Calculated properties

We ran r2SCAN+SOC on the (110) surface plane of intermetallic MoIr (No. 123) (5.8 Å thick) and found that its surface energy γ is 3.42 J/m².

We ran PBEsol on the (110) surface plane of HfZr4C4N (No. 139) (9.3 Å thick) and found that its surface energy γ is 1.75 J/m².

We ran PBEsol on the (001) surface of K2TlCl3 (Immm) (20.0 Å film) and found that its surface energy γ is 0.26 J/m².

When the (010) surface of TaW3Mo4 (Immm) (11.2 Å film) is calculated with HSE06 (remark: doubtful: it includes the strain energy of another functional's geometry), the surface energy γ is 3.43 J/m².

We ran HISS on the (10-10) surface of Sc2HfZn6 (P6/mmm) (12.9 Å film) (remark: doubtful: it includes the strain energy of another functional's geometry) and found that its surface energy γ is 1.63 J/m².

When the (100) surface plane of intermetallic HfPd2Cu (No. 59) (6.8 Å thick) is calculated with PBEsol, the surface energy γ is 1.78 J/m².

We ran PET-OMat-S (machine-learned potential) on the (101) surface plane of intermetallic Y3ScAg2 (No. 123) (13.6 Å thick) and found that its surface energy γ is 0.98 J/m².

When the (100) surface plane of intermetallic Fe4Co4Ni5 (No. 87) (4.5 Å thick) is calculated with PET-OMat-S (machine-learned potential), the surface energy γ is 2.57 J/m².

We ran PBEsol on the (101) surface plane of zirconium gold germanide (ZrAuGe2) (No. 129) (14.4 Å thick) and found that its surface energy γ is 1.45 J/m².

When the (001) surface of NpB12 (Fm-3m) (7.4 Å film) is calculated with r2SCAN, the surface energy γ is 4.04 J/m².

When the (001) surface plane of scheelite-type RbO4I (12.9 Å thick) is calculated with TM (remark: doubtful: it includes the strain energy of another functional's geometry), the surface energy γ is 0.21 J/m².

When the (110) surface plane of intermetallic VW3Cr4 (No. 123) (6.3 Å thick) is calculated with r2SCAN+rVV10, the surface energy γ is 3.90 J/m².

We ran PET-OMat-S (machine-learned potential) on the (110) surface plane of intermetallic IrRhNi2Al4 (No. 123) (10.4 Å thick) and found that its surface energy γ is 1.62 J/m².

When the (11-20) surface plane of intermetallic RhCo2Ni (No. 156) (3.8 Å thick) is calculated with HSE06 (remark: doubtful: it includes the strain energy of another functional's geometry), the surface energy γ is 1.92 J/m².

When the (100) surface plane of stannite-type Cu2CdSiTe4 (9.1 Å thick) is calculated with r2SCAN (remark: doubtful: it includes the strain energy of another functional's geometry), the surface energy γ is 0.67 J/m².

We ran HSE06 on the (0001) surface plane of intermetallic TiZn3 (No. 194) (8.5 Å thick) (remark: doubtful: it includes the strain energy of another functional's geometry) and found that its surface energy γ is 1.50 J/m².

We ran WC on the (110) surface plane of copper tin antimonide (CuSnSb) (No. 216) (9.1 Å thick) (remark: doubtful: it includes the strain energy of another functional's geometry) and found that its surface energy γ is 0.58 J/m².

We ran PBEsol on the (100) surface plane of intermetallic Mn2Ga5 (No. 127) (8.7 Å thick) and found that its surface energy γ is 1.34 J/m².

We ran r2SCAN on the (11-20) surface of ZnHfN2 (P3m1) (8.1 Å film) and found that its surface energy γ is 1.74 J/m².

We ran EAM (force field) on the (110) surface plane of intermetallic TaW2Mo4 (No. 107) (4.5 Å thick) and found that its surface energy γ is 2.24 J/m².

When the (001) surface plane of hafnium niobium nitride (Hf4NbN5) (No. 87) (6.7 Å thick) is calculated with HSE06 (remark: doubtful: it includes the strain energy of another functional's geometry), the surface energy γ is 1.55 J/m².

When the (0001) surface plane of intermetallic Cu2Sn3 (No. 167) (7.9 Å thick) is calculated with PET-OMat-S (machine-learned potential), the surface energy γ is 0.79 J/m².

We ran r2SCAN on the (001) surface plane of intermetallic Pt2Cu (No. 139) (16.7 Å thick) and found that its surface energy γ is 1.98 J/m².

When the (010) surface of Sr2UCu2S5 (C2/m) (5.9 Å film) is calculated with PET-OMat-S+D3(BJ) (machine-learned potential), the surface energy γ is 1.11 J/m².

When the (11-20) surface plane of palladium platinum germanide (PdPtGe) (No. 156) (4.1 Å thick) is calculated with LDA (remark: doubtful: it includes the strain energy of another functional's geometry), the surface energy γ is 1.71 J/m².

We ran HSEsol+SOC on the (100) surface plane of orthorhombic perovskite NaOsO3 (8.0 Å thick) (remark: doubtful: it includes the strain energy of another functional's geometry) and found that its surface energy γ is 1.35 J/m².

When the (110) surface plane of gold zinc germanide (Au5Zn4Ge) (No. 123) (4.5 Å thick) is calculated with optPBE-vdW (remark: doubtful: it includes the strain energy of another functional's geometry), the surface energy γ is 0.55 J/m².

When the (001) surface plane of titanium copper antimonide (TiCuSb) (No. 139) (13.4 Å thick) is calculated with SG4 (remark: doubtful: it includes the strain energy of another functional's geometry), the surface energy γ is 1.01 J/m².

We ran AM05 on the (001) surface plane of intermetallic MoNi3 (No. 59) (13.2 Å thick) (remark: doubtful: it includes the strain energy of another functional's geometry) and found that its surface energy γ is 3.28 J/m².

We ran PET-OMat-S (machine-learned potential) on the (100) surface plane of intermetallic CaRhBi (No. 62) (10.9 Å thick) and found that its surface energy γ is 0.61 J/m².

When the (010) surface plane of In4AlP2Sb3 (No. 44) (6.6 Å thick) is calculated with HSE06, the surface energy γ is 0.56 J/m².

When the (001) surface plane of Cs2NbBr2I4 (No. 12) (13.1 Å thick) is calculated with PET-MAD-S 1.6 (machine-learned potential), the surface energy γ is 0.05 J/m².